First-principles data

HSE06 ΔSCF on r²SCAN geometries run on monoclinic ZrO2, C(O)–Ta(Zr) complex, charge -1, on the O site with 4 Zr at 2.15 to 2.27 Å, atom: Ta with 1 C at 1.98 Å and 6 O at 2.01 to 2.27 Å, part of the defect (remark: such values missed their lab check, which had only other elements; the frozen core may make Ta's shifts 10 to 20% too large) finished: Ta 4f XPS chemical shift vs. Ta on the Zr site (q = +1) = -2.03 eV
transition-state theory on r²SCAN+rVV10 with RPBE's prefactor run on In adatom at a close-packed Ni(100) step (remark: this method missed its lab check on barriers) finished: per-path rate constant for interlayer hopping down the step at 25 °C = 140 s⁻¹, per-path rate constant for interlayer hopping down the step at 100 °C = 15000 s⁻¹, per-path rate constant for interlayer hopping down the step at 250 °C = 3.2e+06 s⁻¹, per-path rate constant for interlayer hopping down the step at 400 °C = 6.3e+07 s⁻¹
PBEsol on r²SCAN geometries run on cubic AlRu (Pm-3m, No. 221), K diffusion via vacancies, on Ru's site, paired with a vacancy of Ru (remark: not checked against measurements; an upper bound; activation energies built on it missed their lab check) finished: barrier to long-range 3D migration = 2.58 eV, energy of the highest solute–vacancy exchange transition state above the lowest-energy solute–vacancy pair = 0.46 eV
rev-vdW-DF2//r²SCAN+rVV10 run on fluorinated MgO(111), with 13.1 F per nm², reaction Mg* + F* + SiCl4(g) → MgCl* + SiFCl3(g) at a top Mg atom (originally bonded to 3 O and 3 F), 1.22 nm² cell (remark: not checked against measurements) finished: ΔE_uptake of the ligand = 0.27 eV
ωB97X-D3(BJ) run on gaseous VCl3(NHtBu), name: (tert-butylamido)trichlorovanadium finished: min. V-Cl distance (centre to ligand) = 2.150 Å, longest V–Cl distance from the central atom to a ligand = 2.162 Å, d(V–N) = 1.772 Å, narrowest Cl–V–Cl angle = 110 degrees, ∠(Cl–V–Cl)_max = 117 degrees, smallest angle between V–Cl and V–N bonds at the same V atom = 103 degrees
rev-vdW-DF2 run on reaction MoCp(CO)2(NO)* → Mo(cyclo[CCHCHCHCH])(CO)2(NO)* + H* on Mo(321) precovered with 6.6 CO per nm², 1.67 nm² cell (remark: this method missed its lab check on clean surfaces' barriers) finished: forward activation barrier from the adsorbed reactant = 1.78 eV, apparent activation barrier, referenced to the gas-phase reactant = -3.22 eV, E_TS(covered) − E_TS(clean), both relative to the gas phase = 1.92 eV
rev-vdW-DF2 run on reaction AlH2(N(CH3)2)* → AlH2* + N(CH3)2* on Al/Cu-terminated η2-CuAl(001) (axes b < c < a) (remark: this method puts whole depositions too far uphill) finished: reaction energy for separately adsorbed reactants and products = 0.45 eV
r²SCAN on HSE06 geometries run on wurtzite AlN (P63mc), Ge on Al's site next to Y on Al's site, charge 0, spin 1/2, about C1 symmetry, nucleus: Ge with 4 N at 1.91 to 1.96 Å, part of the defect and with the most spin (remark: this charge is never the stable one; the sign means little, as η is near 1) finished: C_Q(⁷³Ge) = 22.8 MHz
B3LYP-D4/C-PCM run on Si(OSiH3)2(OH)-OH cluster (model of SiO2) at the intermediate of its aqueous Si-O bond cleavage by water with help from H3PO4, 3 further explicit waters, etchant at 1 mol/L, associative path; at this point: adduct finished: r(Si–O_leaving) = 1.651 Å
TASK run on O vacancy with 2 N in place of 2 O beside it near the interface of amorphous HfO2 on amorphous SiO2, 0.3 Å into the amorphous HfO2 from interface 1 (remark: one site in one model; a metastable level in HSE06; includes a wider rearrangement of the stack; the same calculation in HSE06 missed its lab check) finished: trap energy E_T − E_V for the +1/0 transition, with respect to the a-HfO2 valence band = 0.02 eV, trap energy E_T − E_V for the 0/-1 transition, with respect to the a-HfO2 valence band = 4.68 eV, trap energy E_T − E_V for the -1/-2 transition, with respect to the a-HfO2 valence band = 3.44 eV
DFT-PBEsol run on hydroxylated h-La2O3(0001) (10.0 OH nm⁻²), band of the Mo-O stretch of O bonded to three La and Mo (mixed with the symmetric La-O stretch of O bonded to three La and Mo; one mode per cell) at the reacting site after the step O-H* + MoO2Cl2 → O-MoO2Cl* + HCl, 1.2 nm² cell (remark: such values missed their lab check in r2SCAN+rVV10; one of several forms of this termination; the product may have lower forms) finished: harm. freq. = 732 1/cm
HISS run on alpha-quartz SiO2, C(Si)–V(O) complex, net spin 1 μB at charge +1 and 0 μB at charge 0, in a metastable form at charge +1 (remark: one charge is never the lowest (negative U); such values missed their lab check) finished: Franck–Condon shift d_FC in charge state +1, from the geometry of charge state 0 = 3.63 eV, Franck–Condon shift d_FC in charge state 0, from the geometry of charge state +1 = 3.39 eV
HSE06 on r²SCAN geometries run on amorphous form of InGaZnO4, In atom (bonded to 5 O; 3.91 Å from the defect) at an O vacancy holding one H (charge -1; as H on metal; the missing O was bonded to 3 In and 1 Zn; nearest metals In at 1.7 Å, Zn at 1.7 Å, In at 2.1 Å, In at 2.5 Å and Ga at 3.6 Å) (remark: such values missed their lab check, which had only other elements; a learned potential made the glass; it may ionize in a larger cell; metals trap two of the electrons, and in HSE06 such forms are almost never as stable as charge +1) finished: ¹¹⁵In NMR quadrupolar coupling parameter C_Q = 293 MHz
r²SCAN with semicore states run on non-crystalline In–Ga–Zn oxide with [In]:[Ga]:[Zn] = 1:2:1, Ga atom (bonded to 5 O at 1.86 to 2.04 Å), defect-free, quenched sample 8 (remark: such values missed their lab check; a learned potential made the glass) finished: nuclear quadrupole coupling constant C_Q of ⁷¹Ga = 9.7 MHz
RPBE//r²SCAN+rVV10 run on otherwise H-covered Ge(001)-2×1, reaction BCl3(g) → BCl2* + Cl* (dissociative adsorption; BCl2 goes to the Ge atom and Cl to the Sn atom) at neighbouring atoms of two dimers in one row (bare Ge and bare Sn), 2.56 nm² cell (remark: not checked against measurements) finished: E_rxn (product vs. separated reactants) = -0.65 eV
ωB97M-V/C-PCM//B3LYP-D4 run on aqueous Si-O scission with H3PO4 as the etching species (Si(OH)3-OSi(OH)3 cluster for SiO2), 4 further explicit waters, etchant at 1 mol/L, associative path (remark: this method missed its lab check; the change with temperature is unreliable) finished: lg(k/s⁻¹) per bond from Eyring theory at 80 °C and c(etchant) = 1 mol/L = -0.4, lg(k/s⁻¹) per bond from Eyring theory at 160 °C and c(etchant) = 1 mol/L = -0.2
r²SCAN+rVV10 run on α-AlF3(01-12) at its sixfold site, reaction Al(TMEDA)* + 3 F* → Al vacancy + AlF3(TMEDA)(g) (TMEDA = tetramethylethylenediamine) at a top Al atom (originally bonded to 6 F), 1.92 nm² cell (remark: not checked against measurements) finished: E_des of the etch product = 6.47 eV
ωB97M-V//r²SCAN+rVV10 run on MgF2 (110), ligand transfer F* + SnCl4 → Cl* + SnFCl3, which hands Cl to a top Mg atom (originally bonded to 5 F), 1.58 nm² cell (remark: r2SCAN+rVV10 missed its lab check on barriers; a higher saddle may lie on the way; a lower path may exist; the product has a lower form; the saddle may be that of another motion) finished: overall barrier including desorption (largest rise from any state to a later one) = 2.77 eV
r²SCAN+rVV10 run on a-Si3N4 (NH2 areal density = 4.3 nm⁻², NH areal density = 4.3 nm⁻²), etch step (*N)2(*NH)SiF + HF(g) + HF(g) → (*N)(*NH)SiF2 + *NH + HF(g) (HF breaking the Si-N back bond (to *N), with a second HF as the proton's relay), at the Si that starts bonded to F at 1.61, N at 1.70, N at 1.78 and N at 1.82 Å, whose 1.78 Å bond breaks, 1.16 nm² cell (remark: this method missed its lab check on barriers; a higher saddle may lie on the way; a proton is already shared or passed in the adsorbed state; its edge-sharing tetrahedra may be unusually reactive; one patch of a glass that a learned potential made; one site of one small amorphous model; the surface is metastable, as it has a lower form) finished: forward barrier from the adsorbed state = 1.59 eV
RPBE run on CdSe (P63mc), wurtzite structure, in tension along [0001], other stresses relaxed (remark: the same calculation in r2SCAN missed its lab check) finished: ideal tensile strength (first maximum of the true stress) = 5.32 GPa
DFT-HSE06 run on rutile SnO2 (P42/mnm, No. 136), Sb(Sn)–V(Sn) complex, charge -2, spin 1/2, about C1 symmetry, nucleus: O with 2 Sn at 2.06 to 2.09 Å, with the most spin (remark: not fully relaxed) finished: ¹⁷O A-tensor eigenvalue of smallest magnitude = 81.0 MHz, principal component of A(¹⁷O) with the second-largest magnitude = 85.0 MHz, ¹⁷O principal hyperfine coupling constant (largest in magnitude) = -317 MHz, core contribution to the ¹⁷O Fermi contact term = 114 MHz
r²SCAN+rVV10 run on amorphous La2Si2O7 network, reaction Si-O + H2 → Si-H + H-O of one molecule with one Si-O bond, at one 1.63 Å bond picked as typical, with the attacked Si bonded to 4 O, and the leaving O to 1 Si and 2 La at angles of 103° and 134° to the bond, with the molecule beside it, before it reacts (remark: a learned potential made the glass; other bonds change too) finished: q_Bader(attacked Si) = 3.21 e, Bader charge q(O) of the leaving atom = -1.54 e, net Bader charge on the reacting molecule's attacking H = -0.03 e, QTAIM charge of the transferred H atom = 0.00 e
DFT-HSE06 run on wurtzite GaN (P63mc, No. 186), Be(Ga)–H(i) complex, in its lowest form at each charge (remark: not checked against measurements) finished: change in defect formation energy at -1.5% volumetric strain under hydrostatic deformation, charge state 0 = -37 meV, change in defect formation energy at +1.5% volumetric strain under hydrostatic deformation, charge state 0 = 31 meV, change in defect formation energy at -2% biaxial strain in the (001) plane for charge state 0 = -292 meV, change in defect formation energy at +2% biaxial strain in the (001) plane for charge state 0 = 263 meV, formation energy relative to the unstrained crystal at -1% strain under [100] uniaxial stress, defect charge 0 = -48 meV, formation energy relative to the unstrained crystal at +1% strain under [100] uniaxial stress, defect charge 0 = 46 meV
harmonic transition-state theory on rev-vdW-DF2 run on reaction WH2(cyclo[CCHCHCHCH])(Cp)* → WH2(Cp)* + cyclo[CCHCHCHCH]* on W(110) (remark: this method missed its lab check on barriers; an adsorbate's ring lies on the surface, and has nearly left its metal) finished: log10 k_f(200 °C) in s⁻¹ = 1.9, log10 k_f(300 °C) in s⁻¹ = 3.9, log10 k_f(400 °C) in s⁻¹ = 5.4